First-principles data

Within a mean-field microkinetic model on r2SCAN+rVV10//rev-vdW-DF2 (worse than guessing on published processes), thermal ALD of Mo on Mo(321) from MoCl5, then H2O (doses: 10 Pa for 2 s then 100 Pa for 10 s, with 5 s purges) (remark: this model missed its lab check; every site acts as a step edge in the model; saturation is unsure, as dense layers rebuild the surface; no growth of Mo, with solid MoCl2 favoured; that may be false, as this functional puts deposition too far uphill; not yet steady) is found to have a net growth per cycle of molybdenum at a deposition temperature of 100 °C of 0.00 atoms/nm².